* Sr3N2 (R-3c, rhombohedral): PET-MAD-S 1.6 (machine-learned potential) average volume per atom 22.6 Å³ per atom
* 1T-NbSe2, +2.4% uniaxial strain along [1-100], other dimensions held: PBEsol+DMFT largest screened d-shell local moment in the paramagnetic phase 0.176 μ_B, instantaneous d-shell moment (maximum over sites) 1.708 μ_B, effective mass enhancement 1.135
* B2 CaCd (Pm-3m, cubic): PET-MAD-S 1.6 (machine-learned potential) average volume per atom 27.7 Å³ per atom
* Cd2ZnSSe2 (Cmc2_1, orthorhombic), +1.2% uniaxial strain along [100]: PET-OMat-S (machine-learned potential) strain energy 0.604 meV atom⁻¹, stress along the uniaxial loading direction (positive for tension) 0.616 GPa
* Cu4Ag2PdIn3Sn2 (Pm, monoclinic), +2% uniaxial strain along [001]: PET-MAD-S 1.6 (machine-learned potential) average volume per atom 19.5 Å³ per atom
* alpha-PbO2-type SnO2 (Pbcn, orthorhombic), -4.5% biaxial strain in the (100) plane: PET-OMAD-S+D3(BJ) (machine-learned potential) strain energy 33.84 meV atom⁻¹, average in-plane stress (σxx + σyy)/2 (tensile > 0) -10.63 GPa
* MoW3Te8 (Imm2, orthorhombic), +2% biaxial strain in the (010) plane, other dimensions held: LAK computed minimum direct band gap 0.894 eV
* MoPt3Cu2 (P4/mmm, tetragonal): DFT-r2SCAN average volume per atom 14.1 Å³ per atom
* ZrCr2MnO8 (Cm, monoclinic): DFT-r2SCAN net magnetic moment μ 0.58 Bohr magnetons per atom
* PbSiTeO6 (P-6c2): mBEEF me* 0.47 m0
* Ga3Sb4BN8 (P3m1, trigonal): DFT-r2SCAN D(E) averaged from about 0.4 eV below to about 0.4 eV above EF 0.237 states/eV per atom
* PuMg2 (Fd-3m, cubic): DFT-r2SCAN E_form 0.00 eV/atom
* LuScC3N6 (Cm, monoclinic): DFT-PBEsol harmonic mean of the directional hole effective masses 1.228 m0, median optical transition energy 6.081 eV
* Hf2FeCo6 (C2/m, monoclinic), +2% biaxial strain in the (010) plane: DFT-PBEsol length of lattice vector a 4.727 angstrom, lattice parameter b 7.885 angstrom, cell parameter along the c axis 6.306 angstrom, calculated density 11.27 g/cm³, mean nearest-neighbor separation 2.424 angstrom, shortest Fe–neighbor distance in the first coordination shell 2.298 angstrom
* PdNi6 (R-3m, rhombohedral): DFT-PBEsol average volume per atom 11.1 Å³ per atom
* InAlBi2 (Fdd2, orthorhombic): MACE-MPA-0 (machine-learned potential) average volume per atom 36.2 Å³ per atom